Computed values

GeSi2O6 in C2, #5, biaxially strained by -1% in the (001) plane
functional: rigid-ion Morse (force field)
volume per atom: 13 Å³/atom

LiC in Fm-3m
functional: MACE-MPA-0 (machine-learned potential)
total energy with respect to the Immm structure: 1887 meV per atom

TiGe2O6 in C2, #5, biaxially strained by -2% in the (010) plane
functional: DFT-PBE
E(ε) − E(0): 3.051 meV per atom
average in-plane stress (tensile positive): -1.244 GPa

HgAl2Te4 in I-4, #82
functional: hybrid DFT (HSE06)
computed bandgap energy: 2.0 eV